| Formula | System | Theory | Remark | Mean ICOHP for H-Ge pairs where the added H binds to 1 Ge [eV] | Mean hydrogen–germanium bond order (ICOBI) for added hydrogen bound to 1 Ge |
|---|---|---|---|---|---|
| Ge(110) terminated with 1 ML H (one per top Ge atom) and loaded with 1.5 HCl/nm² | 1.36 nm² slab cell | r2SCAN+rVV10 | a rebuilt layer, which a real surface needn't reach; from a provisional projection | -6.10 | 0.95 |